InO5Ti2 in C2/m, gap: HSE06, wavelength: 250, period: 100, width: 30, height: 150 / Meep, on r²SCAN with the gap of HSE06 / wire-grid extinction ratio (ER) at λ = 250 nm: 33.8 dB / wire-grid polarizer transmittance at 250 nm: 44 %